Calculations on an O atom (bonded to 1 In and 2 Ga; 3.08 Å from the defect) at an O vacancy holding one H (charge -1; as H on metal; the missing O was bonded to 3 In; nearest metals In at 1.6 Å, In at 2.1 Å, In at 2.2 Å, Ga at 2.9 Å and Ga at 3.5 Å) in amorphous InGaZnO4 (cooled at 3 K/ps) with r2SCAN (remark: not checked against measurements; a learned potential made the glass; metals trap two of the electrons, and in HSE06 such forms are almost never as stable as charge +1; without the cell's charged background, about 0.2 eV higher per unit of positive charge; with the core hole its sign may differ) yield an O 1s XPS binding energy shift (initial-state approximation) referenced to the mean of all O sites in the defect-free film of -0.55 eV and an O 1s BE shift (initial state only, same atom, defective minus pristine) of 0.03 eV.